- Pb2RuTaO6 in Pmm2: HSE03 largest local magnetic moment (spin contribution) 0.765 μ_B